Computed values

At the ωB97M-V//r2SCAN+rVV10 level, the reaction Hf(acac)3* + Hacac(g) → Hf(acac)4* + H* (on O) at a top Hf atom (originally bonded to 6 O) on clean monoclinic HfO2(-111) surface (1.31 nm² supercell) (remark: not checked against measurements; a state may be metastable; crowded by its periodic images) shows a ΔE_rxn for the ligand-uptake step of -1.44 eV.